P_Ge + H near the GeO₂/Ge(001) interface, Ge side of interface 1, d = 3.6 Å by HISS (remark: one site in one model; one charge is only metastable; the same calculation in HSE06 missed its lab check) => transition level above valence band of Ge (+2/+1) -0.31 eV, transition level above valence band of Ge (+1/0) -0.05 eV
vacant O site near the junction of HfO₂ with the (001) surface of Ge, 0.4 Å into amorphous HfO₂ from interface 1, the upper Ge(001) face against HfO₂ by HISS (remark: one site in one model; one charge is only metastable; a nearby site is lower; a lower state of another sort isn't counted; includes a wider rearrangement of the stack; a lower structure may be missing; a broken-symmetry spin state; the same calculation in HSE06 missed its lab check) => transition level above valence band of Ge (+2/0) -0.06 eV
interstitial H near the interface of pseudomorphic Ge on Si(001), 5.8 Å from interface 1 into the Ge, q = +1: bonded to 2 Ge, q = -1: bonded to 1 Ge by HSE06 (remark: one site in one model; this method missed its lab check) => transition level above valence band of Ge (+1/-1) 0.00 eV, transition level below conduction band of Ge (+1/-1) 0.45 eV, transition level above valence band of Si (+1/-1) 0.96 eV, transition level below conduction band of Si (+1/-1) 0.17 eV